Computed values

DFT-PBE gives P substituting for O in Na3SbO3 in I-43m (1 in 12) (remark: doubtful: it includes the strain energy of another functional's geometry) a substitutional energy of 5.07 eV.
LAK gives Zr(Ti) (site 3 of 3) in Al₉Nb₃Ti₄ in P4/mmm (1 of 8 replaced) a DOS within ~0.4 eV of E_F of 0.546 states/eV per atom.
DFT-PBEsol predicts that CsKBr2 in R-3m has an orientationally averaged effective hole mass (harmonic average) of 1.441 m0.
PET-MAD-S 1.6+D3(BJ) (machine-learned potential) predicts that InAl3Ga2As6 in P3m1 has an average volume per atom of 23.4 Å^3/atom.
DFT (r2SCAN) gives neutral Mg(Si) in MgO₃Si in R32 (pure-element reservoirs, 40-atom supercell) (remark: doubtful: it includes the strain energy of another functional's geometry) a defect formation energy of 4.23 eV.
PET-OMat-S (machine-learned potential) gives Bi(Te) in ordered Cd₀.₅Hg₀.₅S₀.₅Te₀.₅ in R3m (1 of 7 replaced) a substitutional energy of 1.65 eV.
When Cd (phase not stated) is measured, the mean surface energy is 0.67 J/m² (573 K). DFT (LDA) predicts that the (0001) surface of hcp Cd in P63/mmc (15.9 Å film) has a surface energy of 0.60 J/m2.
DFT (LDA) predicts that a two-dimensional (2D) nanosheet of AgP₂SbSe₆ in C2 (1L) has a VBM depth below vacuum of 5.66 eV.
DFT-PBEsol predicts that the (11-20) surface of TiMoAlC in P-3m1 (7.6 Å film) has a DOS within ~0.2 eV of E_F of 0.679 states/eV per atom.
DFT-PBEsol predicts that HfSi3O8 in C2 has a length of lattice vector a of 7.485 Å, a lattice constant b of 7.634 Å and a c of 7.520 Å.
Experimentally, CuGaSe2 (I-42d) has an electron affinity of 4 eV. DFT-PBEsol predicts that the (110) surface of chalcopyrite CuGaSe2 in I-42d (4.0 Å film) has a CBM depth below vacuum of 3.73 eV.
DFT-PBEsol predicts that the (112̄0) facet of ordered Ga₀.₆Al₀.₄P in R3m (slab thickness = 5.8 Å) (remark: doubtful: it includes the strain energy of another functional's geometry) has a surface energy of 0.97 J/m2.